Computed values

According to PBE+D3(BJ), Sb replacing Se (Sb_Se) in hexagonal WVS2Se2 (P-6m2) (1 out of 8) (remark: doubtful) has a total magnetic moment per cell of 1.929 Bohr magnetons.
According to DFT-PBE, C substituting for As (site 1 of 2) in Ga6P3As2Sb (P3m1) (1 in 6) (remark: doubtful: the moment doesn't fit the electron count, so bands are partly filled on this k-mesh) has a total magnetic moment per cell of 0.529 Bohr magnetons and a maximum site-projected spin moment of 0.033 Bohr magnetons.
According to PW91, a neutral Ge vacancy in SiGe (P3m1) (36-atom cell) (remark: doubtful) has a total magnetic moment per cell of 0.498 Bohr magnetons and a maximum site-projected spin moment of 0.092 Bohr magnetons.
At the DFT (r2SCAN) level, a neutral Hf vacancy (V_Hf) in m-HfO2 (24 atoms/cell) shows a total magnetic moment per cell of 4 Bohr magnetons and a maximum site-projected spin moment of 0.739 Bohr magnetons.
According to DFT (LDA), Bi replacing Mg (Bi_Mg) (next to 4 S) in orthorhombic Cd2Mg2S3Se (Pmm2) (doped with 25% bismuth) (remark: doubtful) has a total magnetic moment per cell of 0.278 Bohr magnetons and a maximum site-projected spin moment of 0.086 Bohr magnetons.
At the DFT-PBE level, a neutral P vacancy (V_P) (next to 3 Al and 1 Ga) in trigonal InGaAl2P4 (P3m1) (32 atoms/cell) (remark: doubtful: the moment doesn't fit the electron count, so bands are partly filled on this k-mesh) shows a total magnetic moment per cell of 0.667 Bohr magnetons and a maximum site-projected spin moment of 0.041 Bohr magnetons.
According to r²SCAN+D3(BJ), Nb substituting for Mo (site 2 of 4) in Mo4S3Se5 (P3m1) (1 in 12) (remark: doubtful) has a total magnetic moment per cell of 0.212 Bohr magnetons and a maximum site-projected spin moment of 0.051 Bohr magnetons.
According to rSCAN, N replacing O (N_O) (site 4 of 5) in orthorhombic AlPb2NbO6 (Pmm2) (doped with 16.7% nitrogen) has a total magnetic moment per cell of 1 Bohr magnetons and a maximum site-projected spin moment of 0.535 Bohr magnetons.